DFT results

an ordered Hf₀.₅Zr₀.₅Ga(100) slab [#119] (9.6 Å thick film) was studied in MGGAC, where its vacuum work function equals 4.1 eV.
a Co₃PdNi₂(112̄0) slab [#187] (7.6 Å thick film) was studied in PBEsol, where its vacuum work function equals 4.6 eV.
Within PBEsol, a Pt₆Ni₅P(010) slab [#71] (10.4 Å thick film) is found to have a vacuum work function of 5.5 eV.
a BaPdGe₃(100) slab [#107] (9.1 Å thick film) was studied in PBEsol, where its vacuum work function equals 3.8 eV.